First-principles data

gallium nitride (GaN), nearest-neighbor F_{i}–Mn_{Ga} pair, charge +2, spin 1/2, about Cs symmetry, nucleus: Ga with 4 N at 1.93 to 1.99 Å, 3.19 Å from the atom with the most spin, mean of 2 alike by HSE06 (remark: may be spin-contaminated; the isotropic part lacks core polarization) -> ⁶⁹Ga isotropic hyperfine coupling 49.4 MHz, axial hyperfine coupling constant b of ⁶⁹Ga (with A∥ = a + 2b) 3.83 MHz
β-gallium oxide (space group #12), nearest-neighbor Ga_{i}–Ca_{Ga} pair, charge +1, spin 1/2, on the Ga site with 6 O at a mean 2.00 Å, about C1 symmetry, nucleus: Ga with 4 O at 1.86 to 1.93 Å and 1 Ga at 2.47 Å, part of the defect, 2.47 Å from the atom with the most spin by HSE06 (remark: this charge is never the stable one; the isotropic part lacks core polarization) -> ⁶⁹Ga isotropic hyperfine coupling 1037 MHz, axial hyperfine coupling constant b of ⁶⁹Ga (with A∥ = a + 2b) 50.0 MHz